r²SCAN+rVV10 with HSE06 band edges predicts that Fm-3m CaTe(100) on Fd-3m Si(110), fit 3 has a valence offset (film less substrate) of -0.831 eV and a conduction offset (film less substrate) of 0.0774 eV.
r²SCAN+rVV10 with HSE06 band edges gives tetragonal SmSF(001) grown on cubic SnTe(111), lattice match 2 (remark: 4f levels left out) a valence offset (film less substrate) of -2.52 eV and a conduction offset (film less substrate) of -0.735 eV.
r²SCAN+rVV10 with HSE06 band edges gives I4/m Ba2CaWO6(001) on Fm-3m CaS(100) a valence offset (film less substrate) of -2.17 eV and a conduction offset (film less substrate) of -1.32 eV.
r²SCAN+rVV10 with HSE06 band edges gives orthorhombic K2Se3(110) grown on rhombohedral CaUO4(01-12) a valence offset (film less substrate) of 2.38 eV and a conduction offset (film less substrate) of 0.276 eV.